| crystal | symmetry | case | theory | remark | energy of substitution [eV] |
|---|---|---|---|---|---|
| 6R-TaS2 | R3m | N substituting for S (site 1 of 4), 1 in 16 | r2SCAN+rVV10 | doubtful: the cells may differ in a second way, such as a distortion that only some of them made, so their differences needn't come from the stated change | 0.46 |